Computed values

Q: What does r²SCAN with HSE06 band edges give for Sn-site N in Ta2RuPtSn2 in I-42d, No. 122?
A: The ε(0/+) − Ev is 0.24 eV, the Ec − ε(0/+) is 1.21 eV, the ε(−/0) − Ev is 0.39 eV, the Ec − ε(−/0) is 1.06 eV, the ε(2−/−) − Ev is 0.90 eV and the Ec − ε(2−/−) is 0.55 eV.

Q: What does DD-RSH-CAM give for Bi-site Sn in BiSbTe3 in R3m, No. 160?
A: The ε(−/0) − Ev is 0.00 eV and the Ec − ε(−/0) is 0.50 eV.